PBEsol predicts that the perovskite modification of LaAlO3 (stress-free, space group Imma, pseudocubic axes a ≤ b ≤ c) (remark: not checked against measurements) has an average inter-octahedral bond angle at the shared anions of 168.2 deg and a greatest deviation of any interaxial angle from 90° of 0.3 deg.
LDA predicts that Ruddlesden-Popper-type Sr4Ti3O10 (stress-free, space group Cmce, the ideal Ruddlesden-Popper cell's axes a ≤ b) (remark: not checked against measurements) has an average inter-octahedral bond angle at the shared anions of 175.8 deg.
r2SCAN+rVV10 predicts that the perovskite modification of CaHfO3 (stress-free, space group Pnma, pseudocubic axes a ≤ b ≤ c) (remark: not checked against measurements) has an average inter-octahedral bond angle at the shared anions of 146.1 deg and a greatest deviation of any interaxial angle from 90° of 1.9 deg.
PBEsol gives perovskite CaTiO3:Y,Al (3 Y_Ca + 3 Al_Ti per 8 f.u.) (one quasi-random cell, stress-free, space group P1, pseudocubic axes a ≤ b ≤ c) (remark: not checked against measurements; the perovskite cell's tilts and polarity may come from its cation order) an average inter-octahedral bond angle at the shared anions of 152.7 deg and a greatest deviation of any interaxial angle from 90° of 1.4 deg.
PBEsol predicts that Ruddlesden-Popper Ba3Hf2O7 (stress-free, space group I4/mmm, the ideal Ruddlesden-Popper cell's axes a ≤ b) (remark: not checked against measurements) has an average inter-octahedral bond angle at the shared anions of 178.9 deg.
PBEsol gives Ruddlesden-Popper-type Ca2SnO4 (stress-free, space group Pbca, the ideal Ruddlesden-Popper cell's axes a ≤ b) (remark: not checked against measurements) an average inter-octahedral bond angle at the shared anions of 145.8 deg and a greatest deviation of any interaxial angle from 90° of 1.8 deg.
LDA predicts that Ruddlesden-Popper-type Sr3Sn2O7 (stress-free, space group Cmc21, the ideal Ruddlesden-Popper cell's axes a ≤ b) (remark: not checked against measurements) has an average inter-octahedral bond angle at the shared anions of 157.7 deg and a greatest deviation of any interaxial angle from 90° of 0.1 deg.
LDA gives the perovskite modification of NdInO3 (stress-free, space group Pnma, pseudocubic axes a ≤ b ≤ c) (remark: not checked against measurements) an average inter-octahedral bond angle at the shared anions of 140.9 deg and a greatest deviation of any interaxial angle from 90° of 3.3 deg.
r2SCAN+rVV10 predicts that perovskite SmAlO3 (stress-free, space group Pnma, pseudocubic axes a ≤ b ≤ c) (remark: not checked against measurements) has an average inter-octahedral bond angle at the shared anions of 159.9 deg and a greatest deviation of any interaxial angle from 90° of 0.1 deg.
r2SCAN+rVV10 gives the perovskite modification of PrAlO3 (stress-free, space group R-3c, pseudocubic axes a ≤ b ≤ c) (remark: not checked against measurements) an average inter-octahedral bond angle at the shared anions of 166.9 deg and a greatest deviation of any interaxial angle from 90° of 0.3 deg.
LDA predicts that a perovskite cell of 8 SrTiO3 units with 4 of its strontium atoms replaced by calcium (one quasi-random cell, (001) film clamped to the lattice of SrRuO3, space group Pm, pseudocubic axes a ≤ b) (remark: not checked against measurements; the perovskite cell's tilts and polarity may come from its cation order; for one orientation of the dopants) has an average inter-octahedral bond angle at the shared anions of 159.8 deg.
PBEsol gives Ruddlesden-Popper-type Sr4Zr3O10 (stress-free, space group P21/c, the ideal Ruddlesden-Popper cell's axes a ≤ b) (remark: not checked against measurements; the Ruddlesden-Popper cell can't hold tilts that may lower it) an average inter-octahedral bond angle at the shared anions of 156.2 deg and a greatest deviation of any interaxial angle from 90° of 0.3 deg.
LDA gives Ruddlesden-Popper Sr2TiO4 (stress-free, space group I4/mmm, the ideal Ruddlesden-Popper cell's axes a ≤ b) (remark: not checked against measurements) an average inter-octahedral bond angle at the shared anions of 180.0 deg.
r2SCAN+rVV10 predicts that the perovskite modification of PbTiO3 (stress-free, space group P4mm, pseudocubic axes a ≤ b ≤ c) (remark: not checked against measurements; functionals give different forms of the perovskite cell) has an average inter-octahedral bond angle at the shared anions of 166.0 deg.
r2SCAN+rVV10 predicts that Ruddlesden-Popper Ca3Hf2O7 (stress-free, space group Cmc21, the ideal Ruddlesden-Popper cell's axes a ≤ b) (remark: not checked against measurements) has an average inter-octahedral bond angle at the shared anions of 146.9 deg and a greatest deviation of any interaxial angle from 90° of 1.6 deg.
r2SCAN+rVV10 gives the perovskite modification of GdScO3 (stress-free, space group Pnma, pseudocubic axes a ≤ b ≤ c) (remark: not checked against measurements) an average inter-octahedral bond angle at the shared anions of 141.2 deg and a greatest deviation of any interaxial angle from 90° of 2.9 deg.